Relaxed structures from a DFT study of the gas-phase protolysis ZrF4 + H2O2 → Zr(OOH)F3 + HF

They can include metastable forms and fragments. Learned potentials proposed many of the starting structures.

A free molecule (3 F, 1 H, 2 O and 1 Zr atoms, singlet), relaxed in ωB97X-D3(BJ):
7
pbc="F F F"
Zr 0.197 0.557 0.384
F 1.703 0.023 1.424
F 0.36 2.424 0.028
F -1.475 0.296 1.274
O 0.162 -0.198 -1.484
O -0.023 -1.412 -0.698
H -0.925 -1.691 -0.928

The reactants' complex (4 F, 2 H, 2 O and 1 Zr atoms, singlet), relaxed in ωB97X-D3(BJ):
9
pbc="F F F"
Zr 0.21 0.152 1.126
F 0.527 1.124 2.729
F -0.728 1.499 0.082
F -0.878 -1.301 1.687
F 1.998 -0.324 0.611
O -0.932 -0.235 -1.977
H -1.088 0.641 -1.566
O 0.035 -0.777 -1.086
H 0.857 -0.78 -1.605
